* Ti–ligand bond breaking in Ti(CH3CH(CH3)O)(NH2)* to produce Ti(NH2)* + CH3CH(CH3)O* on the N/Ti-terminated TiN(100) slab: harmonic transition-state theory on optB88-vdW//rev-vdW-DF2 (remark: the same calculation in rev-vdW-DF2 missed its lab check on barriers; the saddle has no imaginary mode on a rigid slab) log₁₀ of the forward rate constant kf (s⁻¹) at 200 °C -11.0, log₁₀ of the forward rate constant kf (s⁻¹) at 300 °C -6.9, log₁₀ of the forward rate constant kf (s⁻¹) at 400 °C -4.1, log10 of the site-normalized backward rate constant in s⁻¹ at unit coverages, 300 °C 8.2
* gas-phase dissociation TaMeCl4 → TaCl4 + CH3: ωB97M-V//ωB97X-D3(BJ) (remark: not checked against measurements) 0 K bond dissociation energy 2.29 eV
* EtCOOH adsorbed on bare C54-TiSi2(001), coverage 0.64 per nm², intact: rev-vdW-DF2 (remark: not checked against measurements; may include a relaxation of the slab itself; the thin slab distorts; the surface is metastable, as it has a lower form; a bond of the surface opens) E_ads (negative for stable adsorption) -2.05 eV
* monoclinic gallium oxide, N substituting for O complexed with N substituting for O (N_{O}–N_{O}), charge -1, spin 1/2, on the O site with 3 Ga at a mean 1.87 Å and the O site with 3 Ga at a mean 1.87 Å, about C2h symmetry, nucleus: O with 4 Ga at 1.88 to 2.15 Å, 2.88 Å from the atom with the most spin, mean of 4 alike: HSE (remark: this charge is never the stable one) ¹⁷O A_iso 4.56 MHz, anisotropic part b of the ¹⁷O hyperfine interaction (A∥ = a_iso + 2b) -0.19 MHz, site spin magnetisation (Voronoi-cell integration) -0.003 electrons, p-projected spin magnetization within the atom's PAW sphere -0.002 electrons